## PbSn2S2Se in No. 36
DFT (PBEsol) results
formation energy: -0.47 eV/atom

## (1 0 0) AgCd2AlSe4 surface in No. 121, 6.0 Å film
DFT (r2SCAN) results
ionization potential: 6.00 eV

## CsRbHgSn in No. 38, neutral Sn vacancy (6-fold site), 32-atom cell
DFT (PBEsol) results
computed gap between filled and empty levels: 0.000 eV

## (3 1 1) 3C-silver surface, 4.9 Å film
SCC-DFTB (tight binding) results
surface energy: 1.16 J/m2
lab value: Ag (Fm-3m): mean surface energy = 1.1 J/m² (at the melting point)

## (1 0 0) SrLa2Sn2 surface in No. 127, 13.5 Å film
DFT (LDA) results
work function: 3.77 eV

## (1 0 0) FePt2Ga surface in No. 139, 3.9 Å film
DFT (r2SCAN) results
magnetic moment: 0.98 μB/atom

## Sr2NH (strontium nitride hydride) in No. 166, neutral Sr vacancy, 28-atom cell
PBEsol+SOC results
net spin moment of the cell: 1.999 μB
largest spin moment on one atom: 0.366 μB
largest orbital moment on one atom, in size: 0.002 μB

## YAuSi in P63/mmc
HSEsol results
density of states within about 0.4 eV of the Fermi level: 0.330 states/eV per atom